Computed values

[GGA-PBE] GaIn3N4 [P-43m], Zn substituting for Ga, 1 in 4: substitutional energy = 2.08 eV
[DFT-LDA] β-lead(II) oxide [Pbcm], point defect Al_Pb, 1 in 16 (remark: doubtful: it includes the strain energy of another functional's geometry): substitutional energy = -2.10 eV
[GGA-PBEsol] ordered W0.25Mo0.75Te2 [Pmm2], point defect I_Te (site 3 of 4), 1 in 16 (remark: doubtful: it includes the strain energy of another functional's geometry): substitutional energy = 1.01 eV
[MACE-MPA-0 (machine-learned potential)] NbSiC2 [P3m1], point defect As_C (next to 4 Si), 1 in 16: substitutional energy = 1.30 eV